Computed values

[hybrid DFT (HSE06)] monoclinic gallia, defect pair of a magnesium-on-gallium substitution and an iron-on-gallium substitution, charge 0, spin 2, on the Ga site with 6 O at a mean 2.00 Å and the Ga site with 6 O at a mean 2.00 Å, about C1 symmetry, nucleus: O with 2 Ga at 1.87 to 1.99 Å and 1 Fe at 1.89 Å, 1.89 Å from the atom with the most spin: integrated p spin density inside the atomic PAW sphere = 0.025 electrons
[hybrid DFT (HSE06)] HfSiO4 [I41/amd], Ti on Hf's site next to a vacancy of Si, charge -3, spin 1/2, about Cs symmetry, nucleus: O with 1 Si at 1.62 Å and 2 Hf at 2.26 to 2.27 Å, 2.21 Å from the atom with the most spin: integrated p spin density inside the atomic PAW sphere = 0.070 electrons
[hybrid DFT (HSE06)] h-boron nitride, defect pair of a boron antisite on the nitrogen site and an aluminum-on-boron substitution, at the measured lattice, charge +3, spin 1/2, about Cs symmetry, nucleus: N with 4 B at 1.54 to 1.57 Å, 1.57 Å from the atom with the most spin: integrated p spin density inside the atomic PAW sphere = 0.008 electrons
[hybrid DFT (HSE06)] alpha-aluminium oxide [R-3c], defect pair of a hafnium-on-aluminum substitution and a calcium-on-aluminum substitution, charge +2, spin 1, about C1 symmetry, nucleus: O with 4 Al at 1.87 to 2.20 Å and 1 O at 2.14 Å, with the most spin: integrated p spin density inside the atomic PAW sphere = 0.448 electrons